First-principles data

compound & space group & case & method & remark & result \\
\hline
zirconium(III) nitride & Fm-3m, cubic & randomly placed C atoms on N sites, 12.0 defects per 100 lattice sites, i.e. 24% of the N sublattice & PBEsol & - & typical distance from C to the nearest C 3.25 Å; typical distance from C to the nearest N 3.23 Å; typical distance from C to the nearest Zr 2.27 Å; typical distance from N to the nearest N 3.21 Å; typical distance from N to the nearest Zr 2.28 Å; typical distance from Zr to the nearest Zr 3.22 Å \\
α-quartz germanium(IV) oxide & - & oxygen divacancy (V_O–V_O), charge +1, spin 1/2, about C1 symmetry, nucleus: Ge with 2 O at 1.78 Å and 1 Ge at 2.56 Å, with the most spin & r²SCAN on HSE06 geometries & this charge is never the stable one; the isotropic part lacks core polarization & isotropic ⁷³Ge hyperfine coupling a -377 MHz; axial ⁷³Ge hyperfine coupling b (A∥ = a + 2b) -21.1 MHz \\
V_O defect in a stack of a-SiO2 sandwiched between TaN(001) electrodes, with added O at an areal density of 4.0 nm⁻² & - & interface 2, 2.0 Å from the electrode's outermost plane, site bonded to 1 Si and 1 Ta, 8.0×10¹³ /cm² & HSE06 & one site in one model & number of Bader electrons that the electrode gains from the defect 0.27 \\
Si-terminated C54-TiSi2(111) surface with adsorbed cyclo[CH2CH2CH2CH2CH2CH2] & - & - & detailed balance with unit sticking on r²SCAN+rVV10//rev-vdW-DF2 & the same calculation in rev-vdW-DF2 missed its lab check on binding energies & log10 of the desorption rate constant in s⁻¹ (200 °C) 11.1; log10 of the desorption rate constant in s⁻¹ (300 °C) 11.7; log10 of the desorption rate constant in s⁻¹ (400 °C) 12.1 \\